[harmonic transition-state theory on optB88-vdW//rev-vdW-DF2] reaction of adsorbed MoF5 with adsorbed B to give adsorbed MoF4 and adsorbed BF on Mo(110) pre-covered with 23.2 B atoms per nm², surface cell area 1.12 nm² (remark: the same calculation in rev-vdW-DF2 missed its lab check on clean surfaces' barriers; a ligand has nearly left the adsorbed molecule; the barrier may be too high, as the path starts above the reactants' lowest state; only an estimate, as no saddle converged): log10 of the forward reaction rate per site in s⁻¹ at unit coverages and 200 °C = -1.0, log10 of the forward reaction rate per site in s⁻¹ at unit coverages and 300 °C = 1.5, log10 of the forward reaction rate per site in s⁻¹ at unit coverages and 400 °C = 3.2